First-principles data

Formula & System & Method & Remark & Reaction energy per molecule relative to the uncoated surface and gas-phase molecules (negative = favorable) [eV] \\
\hline
pristine Cu(100) & ordered monolayer of the phosphonic acid C6H7O3P (R-PO(OH)2 → RPO3H* + ½ H2, R = phenyl), 5.26 molecules per nm², 2 per cell & r²SCAN+rVV10 on rev-vdW-DF2 geometries & not checked against measurements; a proton has passed between the heads, so the equation gives their average form & -2.11 \\